crystal; space group; system; theory; remark; result; expt.
hexagonal Sc6RuTe2; P-62m, no. 189; under uniaxial strain of -2.25% in the [1-100] direction, other dimensions fixed; MS-PBEl; doubtful: the cells may differ in a second way, such as a distortion that only some of them made, so their differences needn't come from the stated change; average DOS within approximately ±0.2 eV of the Fermi level 0.928 states/eV per atom; -
orthorhombic Ca2Pt2Al; Immm, no. 71; -; WC; -; average DOS within approximately ±0.2 eV of the Fermi level 0.415 states/eV per atom; -
rhombohedral Ga3AlBSb5; R3m, no. 160; -; r2SCAN meta-GGA; -; average DOS within approximately ±0.2 eV of the Fermi level 0.030 states/eV per atom; -
tetragonal Sc6In2CN; P4/mmm, no. 123; +0.75% shear deformation between [110] and [001]; DFT (PBEsol); -; "average DOS within approximately ±0.2 eV of the Fermi level 0.377 states/eV per atom; E(ε) − E(0) 0.271 meV atom⁻¹; shear stress σs 0.649 GPa"; -
orthorhombic Ag5Al4; Immm, no. 71; biaxial ε∥ = +1.2%, (010) plane; r2SCAN meta-GGA; -; "average DOS within approximately ±0.2 eV of the Fermi level 0.340 states/eV per atom; E(ε) − E(0) 0.691 meV atom⁻¹; mean biaxial stress (tension positive) 0.692 GPa"; -
orthorhombic Zr2TaNbGe2; Immm, no. 71; +2.4% biaxial strain in (001), no Poisson relaxation; BEEF-vdW; doubtful: the average over energy may be far from the value at the Fermi level itself, and can even change the other way; average DOS within approximately ±0.2 eV of the Fermi level 0.526 states/eV per atom; -
tetragonal Pb2HgS3; I4/mmm, no. 139; -; EV93; -; average DOS within approximately ±0.2 eV of the Fermi level 0.050 states/eV per atom; -
tetragonal Sc3Rh2Pt; P4/mmm, no. 123; biaxial ε∥ = -2%, (001) plane; r2SCAN meta-GGA; doubtful: the k-mesh, or the interpolation on it, may be too coarse; "average DOS within approximately ±0.2 eV of the Fermi level 0.373 states/eV per atom; E(ε) − E(0) 11.21 meV atom⁻¹; mean biaxial stress (tension positive) -4.989 GPa"; -
cubic Ag4SbBi; F-43m, no. 216; -; r²SCAN+SOC; -; average DOS within approximately ±0.2 eV of the Fermi level 0.339 states/eV per atom; -
tetragonal Ta3B2; P4/mbm, no. 127; uniaxial [100] strain of +1.5%; r²SCAN-L; -; average DOS within approximately ±0.2 eV of the Fermi level 0.261 states/eV per atom; -
cubic Sr2Au6In; Fm-3m, no. 225; at 2 gigapascals; HSE06 hybrid DFT; -; average DOS within approximately ±0.2 eV of the Fermi level 0.182 states/eV per atom; -
CuTi4Al5; P4/mmm; +1.5% shear strain between [001] and [110]; DFT (PBEsol); -; "average DOS within approximately ±0.2 eV of the Fermi level 0.742 states/eV per atom; E(ε) − E(0) 1.262 meV atom⁻¹; shear stress σs 1.774 GPa"; -
tetragonal Zr2CrAg; P4/mmm, no. 123; biaxial ε∥ = +2%, (001) plane; vdW-DF3-opt2; -; "average DOS within approximately ±0.2 eV of the Fermi level 1.063 states/eV per atom; ⟨vF⟩ 2.937 10⁵ m/s"; -
monoclinic Mn3Pd4; C2/m, no. 12; -; DFT-LDA; not the ground state; "average DOS within approximately ±0.2 eV of the Fermi level 0.664 states/eV per atom; electron spin polarization in an energy window around EF -39.28 %; maximum site-projected spin moment 3.726 μ_B"; -
RhMn; Pm-3m; -; HSE06 hybrid DFT; -; "average DOS within approximately ±0.2 eV of the Fermi level 0.435 states/eV per atom; electron spin polarization in an energy window around EF 38.31 %; maximum site-projected spin moment 4.088 μ_B"; RhMn (tetragonal CuAu (L1_0) type, P4/mmm): ordered moment = 2.3 μB (for Mn, 77 K, neutron diffraction)
trigonal CoNi3Au3In3; P3m1, no. 156; -; r2SCAN meta-GGA; -; "average DOS within approximately ±0.2 eV of the Fermi level 0.570 states/eV per atom; electron spin polarization in an energy window around EF -17.39 %; maximum site-projected spin moment 1.565 μ_B"; -
tetragonal HfNi2Zn; P4/mmm, no. 123; -; r²SCAN+rVV10; -; "average DOS within approximately ±0.2 eV of the Fermi level 0.591 states/eV per atom; ⟨vF⟩ 4.391 10⁵ m/s"; -
orthorhombic IrRu5; Cmmm, no. 65; biaxial ε∥ = -1%, (001) plane; DFT (PBEsol); -; "average DOS within approximately ±0.2 eV of the Fermi level 0.959 states/eV per atom; E(ε) − E(0) 5.650 meV atom⁻¹; mean biaxial stress (tension positive) -6.333 GPa"; -
tetragonal Cr5Ir; P4/mmm, no. 123; -; OFR2; doubtful; "average DOS within approximately ±0.2 eV of the Fermi level 0.764 states/eV per atom; electron spin polarization in an energy window around EF 29.18 %; maximum site-projected spin moment 1.490 μ_B"; -
monoclinic Ta2MoGe2Si4; C2, no. 5; at 9 gigapascals; mBEEF; -; average DOS within approximately ±0.2 eV of the Fermi level 0.307 states/eV per atom; -
Ti2ZnGa; P4/mmm; +3.6% biaxial strain in the (001) plane; DFT (PBEsol); -; "average DOS within approximately ±0.2 eV of the Fermi level 0.863 states/eV per atom; ⟨vF⟩ 2.451 10⁵ m/s; E(ε) − E(0) 11.46 meV atom⁻¹; mean biaxial stress (tension positive) 3.579 GPa"; -
monoclinic ordered Zr0.5Ti0.5Te2; P2/m, no. 10; uniaxial [001] strain of -1%; rev-vdW-DF2; doubtful; average DOS within approximately ±0.2 eV of the Fermi level 0.372 states/eV per atom; -
Sb; Im-3m; at 4 GPa; DFT (PBEsol); -; "average DOS within approximately ±0.2 eV of the Fermi level 0.575 states/eV per atom; ⟨vF⟩ 15.20 10⁵ m/s"; -
A15 Cr3Ir; -; at 10 gigapascals; DFT (PBEsol); -; average DOS within approximately ±0.2 eV of the Fermi level 1.399 states/eV per atom; -